Simulation summary

Within PBEsol+DMFT, the orthorhombic Mo2Co3Si4(010) surface (space group Imm2, orthorhombic) (11.6 Å film) is found to have a largest long-lived d-shell local moment in the paramagnetic state of 0.164 Bohr magnetons, a maximum short-time (τ = 0) d-shell moment of 1.823 Bohr magnetons and a ratio of the quasiparticle effective mass to the band mass of 1.194.
Within PBEsol+DMFT, the tetragonal Nb2W(001) surface (space group I4/mmm, tetragonal) (9.7 Å film) is found to have a largest long-lived d-shell local moment in the paramagnetic state of 0.267 Bohr magnetons, a maximum short-time (τ = 0) d-shell moment of 1.792 Bohr magnetons and a ratio of the quasiparticle effective mass to the band mass of 1.131.
Within PBEsol+DMFT, the orthorhombic Co4Ni(001) surface (space group Immm, orthorhombic) (12.2 Å film) is found to have a largest long-lived d-shell local moment in the paramagnetic state of 1.302 Bohr magnetons, a maximum short-time (τ = 0) d-shell moment of 1.783 Bohr magnetons and a ratio of the quasiparticle effective mass to the band mass of 2.568.
tetragonal HfMoO4 (space group I41/amd, tetragonal) was studied in PBEsol+DMFT, where its largest long-lived d-shell local moment in the paramagnetic state equals 1.885 Bohr magnetons and its maximum short-time (τ = 0) d-shell moment equals 2.206 Bohr magnetons.
tetragonal CoPt3 (space group P4/mmm, tetragonal) was studied in PBEsol+DMFT, where its largest long-lived d-shell local moment in the paramagnetic state equals 1.398 Bohr magnetons, its maximum short-time (τ = 0) d-shell moment equals 1.823 Bohr magnetons and its ratio of the quasiparticle effective mass to the band mass equals 2.384.
Within PBEsol+DMFT, a sulfur dopant on an oxygen site (SO) in monoclinic FeC6N6H8O2 (space group C2/m, monoclinic) (1 in 4) is found to have a largest long-lived d-shell local moment in the paramagnetic state of 3.814 Bohr magnetons and a maximum short-time (τ = 0) d-shell moment of 3.845 Bohr magnetons.
A neutral missing selenium atom (VSe) (next to 3 W) in orthorhombic W3MoSe6Te2 (space group Imm2, orthorhombic) (24-atom cell) was studied in PBEsol+DMFT, where its largest long-lived d-shell local moment in the paramagnetic state equals 0.038 Bohr magnetons and its maximum short-time (τ = 0) d-shell moment equals 1.757 Bohr magnetons.
A nickel dopant on a tin site (NiSn) in L12 Pt3Sn (space group Pm-3m, cubic) (1 in 8) was studied in PBEsol+DMFT, where its largest long-lived d-shell local moment in the paramagnetic state equals 0.918 Bohr magnetons and its maximum short-time (τ = 0) d-shell moment equals 1.043 Bohr magnetons.
Within PBEsol+DMFT, the (10-10) surface of Ca3MnGa3Ge2 (space group P-62m) (6.0 Å film) is found to have a largest long-lived d-shell local moment in the paramagnetic state of 3.547 Bohr magnetons and a maximum short-time (τ = 0) d-shell moment of 3.673 Bohr magnetons.
Within PBEsol+DMFT, trigonal CrS2 (space group P-3m1, trigonal) is found to have a largest long-lived d-shell local moment in the paramagnetic state of 0.844 Bohr magnetons, a maximum short-time (τ = 0) d-shell moment of 2.181 Bohr magnetons and a ratio of the quasiparticle effective mass to the band mass of 1.899.
Within PBEsol+DMFT, rhombohedral Ca2RhAl (space group R3m, rhombohedral) is found to have a largest long-lived d-shell local moment in the paramagnetic state of 0.000 Bohr magnetons, a maximum short-time (τ = 0) d-shell moment of 0.992 Bohr magnetons and a ratio of the quasiparticle effective mass to the band mass of 1.016.
A tantalum dopant on a niobium site (TaNb) (5-fold site) in orthorhombic BaNb4O6 (space group Cmmm, orthorhombic) (1 in 12) was studied in PBEsol+DMFT, where its largest long-lived d-shell local moment in the paramagnetic state equals 0.161 Bohr magnetons and its maximum short-time (τ = 0) d-shell moment equals 1.546 Bohr magnetons.
A neutral Te vacancy (5-fold site) in Pd2SnTe3Se3 (space group Cm) (27-atom cell) was studied in PBEsol+DMFT, where its largest long-lived d-shell local moment in the paramagnetic state equals 0.036 Bohr magnetons and its maximum short-time (τ = 0) d-shell moment equals 0.872 Bohr magnetons.
Within PBEsol+DMFT, neutral antisite germanium on the iron sublattice (GeFe) (site 2 of 2) in hexagonal Fe6GaGe (space group P-6m2, hexagonal) (24-atom cell) is found to have a largest long-lived d-shell local moment in the paramagnetic state of 1.715 Bohr magnetons and a maximum short-time (τ = 0) d-shell moment of 2.286 Bohr magnetons.
An iron dopant on a nickel site (FeNi) (6-fold site) in tetragonal MnNi5Se8 (space group I-4m2, tetragonal) (1 in 10) was studied in PBEsol+DMFT, where its largest long-lived d-shell local moment in the paramagnetic state equals 3.086 Bohr magnetons and its maximum short-time (τ = 0) d-shell moment equals 3.406 Bohr magnetons.
Within PBEsol+DMFT, Cd substituting for Al in Fe3GaAl (space group R-3m) (25% Cd) is found to have a largest long-lived d-shell local moment in the paramagnetic state of 1.333 Bohr magnetons and a maximum short-time (τ = 0) d-shell moment of 2.115 Bohr magnetons.